K2FeO4 (Pnma): theory against experiment

Formation energy
- calculated, DFT-r2SCAN: -1.563 eV/atom
- calculated, r²SCANh: -1.463 eV/atom
- calculated, DFT-HSE06: -1.257 eV/atom
- calculated, r²SCAN+U: -1.404 eV/atom
- lab: -1027 kJ/mol, or -1.521 eV/atom (formation enthalpy)

Density
- calculated, DFT-HSE06: 2.78 g/cm³
- calculated, r²SCANh: 2.91 g/cm³
- calculated, r²SCAN+U: 2.89 g/cm³
- calculated, DFT-r2SCAN: 2.89 g/cm³
- lab: 2.829 g/cm³